Calculated properties

When the point defect P_S in zincblende cadmium monosulfide (F-43m, cubic) is calculated with HSE06 (remark: not checked against measurements), the upper limit of the stable charge-state range is 2 e and the lower end of the stable charge-state range is -1 e.

We ran r2SCAN with HSE06 band edges on the point defect Nb_Si in elemental silicon-I and found that its upper limit of the stable charge-state range is 1 e and its lower end of the stable charge-state range is -1 e.

When the point defect B_Zr in hafnium zirconate (HfZrO4) (P2_1, monoclinic) (atomically ordered alloy) is calculated with HSE06 (remark: not checked against measurements), the upper limit of the stable charge-state range is 3 e and the lower end of the stable charge-state range is -1 e.

When the point defect As_C in tetraboron carbide (B4C) (Cm, monoclinic) (at the 2a Wyckoff position with 6 B nearest neighbours, average distance 1.74 Å) is calculated with r2SCAN with HSE06 band edges (remark: this method missed its lab check), the upper limit of the stable charge-state range is 1 e and the lower end of the stable charge-state range is -1 e.

We ran r2SCAN with HSE06 band edges on the point defect Sb_Si in beta-carborundum (remark: a further charge may be stable; this method missed its lab check) and found that its upper limit of the stable charge-state range is 1 e and its lower end of the stable charge-state range is 0.00 e.

We ran DD-RSH-CAM on interstitial Li in zinc-blende BP (F-43m) (remark: a lower state may be missing; this method missed its lab check) and found that its upper limit of the stable charge-state range is 1 e and its lower end of the stable charge-state range is 0.00 e.

We ran HSE06 on Sr on In's site in zinc-blende InP (F-43m) (remark: not checked against measurements) and found that its upper limit of the stable charge-state range is 1 e and its lower end of the stable charge-state range is -1 e.

We ran HSE06 on the point defect Cu_i in zincblende aluminium arsenide (remark: a lower state may be missing; this method missed its lab check) and found that its upper limit of the stable charge-state range is 1 e and its lower end of the stable charge-state range is 0.00 e.

We ran HSE06 on an adatom of Mo on the Se face on free-standing monolayer MoSSe (Janus 2H) and found that its largest stable q (signed) is 1 e and its lowest accessible stable charge state q is 0.00 e.

We ran HSE06 on the point defect Co_i in GeSi3 (P-4m2, tetragonal) (atomically ordered alloy) (remark: a lower state may be missing; a further charge may be stable; this method missed its lab check) and found that its upper limit of the stable charge-state range is 1 e and its lower end of the stable charge-state range is 0.00 e.

We ran r2SCAN with HSE06 band edges on the point defect Mo_Al in zincblende aluminum monophosphide and found that its upper limit of the stable charge-state range is 1 e.

When the point defect P_Zr in zirconium(IV) silicate (ZrSiO4) (I4_1/amd, tetragonal) is calculated with HSE06 (remark: this method missed its lab check), the upper limit of the stable charge-state range is 1 e.

When Sn on Mg's site in rutile MgF2 (P42/mnm) is calculated with HSE06, the upper limit of the stable charge-state range is 2 e and the lower end of the stable charge-state range is -1 e.

When Ba on Zn's site in ZnInGaO4 (R3m) is calculated with DD-RSH-CAM (remark: the carriers may be the host's own; a charge may not be stable), the upper limit of the stable charge-state range is 2 e.

When the point defect La_Ga in α-gallium sesquioxide (R-3c, rhombohedral) is calculated with DD-RSH-CAM, the upper limit of the stable charge-state range is 3 e and the lower end of the stable charge-state range is 0.00 e.

When the point defect Pd_Hf in monoclinic hafnium(IV) oxide is calculated with r2SCAN with HSE06 band edges (remark: a further charge may be stable), the upper limit of the stable charge-state range is 0.00 e and the lower end of the stable charge-state range is -4 e.

When the point defect H_Te in alpha-molybdenum(IV) telluride is calculated with DD-RSH-CAM (remark: this method missed its lab check), the upper limit of the stable charge-state range is 1 e and the lower end of the stable charge-state range is -1 e.

When interstitial K in 2H-WSe2 (P63/mmc) is calculated with HSE06 (remark: a lower state may be missing; this method missed its lab check), the upper limit of the stable charge-state range is 1 e and the lower end of the stable charge-state range is 0.00 e.

We ran HSE06 on the point defect Si_Sn in rutile tin(IV) oxide (P4_2/mnm, tetragonal) (remark: a charge may not be stable; the carriers may be the host's own) and found that its upper limit of the stable charge-state range is 2 e.

When the point defect As_Zr in monoclinic zirconium(IV) oxide is calculated with DD-RSH-CAM (remark: this method missed its lab check), the upper limit of the stable charge-state range is 1 e and the lower end of the stable charge-state range is -1 e.

We ran r2SCAN with HSE06 band edges on the point defect Br_O in B-ditantalum pentoxide (C2/c, monoclinic) (4e Wyckoff site, 2 Ta neighbours, mean distance 1.91 Å) (remark: a further charge may be stable; this method missed its lab check) and found that its upper limit of the stable charge-state range is 3 e and its lower end of the stable charge-state range is 0.00 e.

When the point defect Nb_Ti in rutile titanium(IV) oxide (P4_2/mnm, tetragonal) is calculated with r2SCAN with HSE06 band edges (remark: a further charge may be stable; this method missed its lab check), the upper limit of the stable charge-state range is 1 e and the lower end of the stable charge-state range is 0.00 e.

When the point defect Cl_i in disilicon dinitride oxide (Si2ON2) (Cmc2_1, orthorhombic) is calculated with DD-RSH-CAM (remark: a lower state may be missing; this method missed its lab check), the upper limit of the stable charge-state range is 1 e and the lower end of the stable charge-state range is -1 e.

When the point defect C_Nb in B-diniobium pentoxide (C2/c, monoclinic) is calculated with r2SCAN with HSE06 band edges (remark: this method missed its lab check), the upper limit of the stable charge-state range is 3 e and the lower end of the stable charge-state range is -1 e.